Computed values

With LAK ΔSCF on r2SCAN geometries, we obtain for an O atom (neighbours Ga at 1.82 Å (which has 4 O), Zn at 1.86 Å (3 O), Zn at 1.88 Å (3 O); 3.32 Å from the defect) at an O vacancy (charge 0; the missing O was bonded to 1 In, 1 Ga and 1 Zn; nearest metals In at 1.7 Å, Ga at 1.7 Å, Zn at 2.4 Å, Ga at 3.0 Å and Zn at 3.7 Å) in low-density amorphous structure of InGaZnO4 at 4.75 grams per cubic centimetre (remark: not checked against measurements; a learned potential made the glass) an O 1s XPS binding energy shift vs. the mean over O atoms in the defect-free film of 0.28 eV.
With r2SCAN ΔSCF on r2SCAN+rVV10 geometries, we obtain for an O atom (in C6H18HfMgN3O; bonded to Hf and Mg; accepting an H bond from O) of the adsorbed product of the step Mg-O-H* + Hf(NMe2)4 → Mg-O-Hf(NMe2)3* + HNMe2 (earlier: MgCp2 binds at O-H and loses Cp as CpH, then H2O replaces the grafted group's Cp with OH, releasing CpH) on OH-terminated α-cristobalite SiO2(101) bearing 4.9 single Si–OH groups per square nanometer (at a coverage of 0.61/nm²) (remark: not checked against measurements; the product may have lower forms) an O 1s core-level shift with respect to O bound to 2 H atoms in gaseous H2O of -4.53 eV, an O 1s initial-state shift vs. O bound to 2 H in H2O(g) of -0.95 eV and a final-state relaxation contribution to the O 1s chemical shift from oxygen bonded to 2 hydrogen atoms in the free H2O molecule of -3.58 eV.
Calculations on interstitial H next to interstitial H in monoclinic HfO2 (P21/c) (charge 0, atom: O with 3 Hf at 2.03 to 2.17 Å, 1.9 Å from the defect) with PBEsol ΔSCF on r2SCAN geometries (remark: such values missed their lab check) yield an O 1s binding energy shift with respect to the corresponding site in the pristine bulk of -0.13 eV and an O 1s core-level binding energy shift relative to the average over O sites in the perfect crystal of -0.37 eV.
Calculations on substitutional gallium on the hafnium site in ordered Hf0.5Zr0.5O2 (Pc) (polar orthorhombic phase, Hf and Zr in alternate (001) planes, charge -1, atom: O with 1 Hf at 2.03 Å and 2 Zr at 2.03 to 2.14 Å, 2.7 Å from the defect) with HSE06 ΔSCF on r2SCAN geometries (remark: such values missed their lab check) yield an O 1s binding energy shift with respect to the corresponding site in the pristine bulk of -0.67 eV and an O 1s core-level binding energy shift relative to the average over O sites in the perfect crystal of -0.42 eV.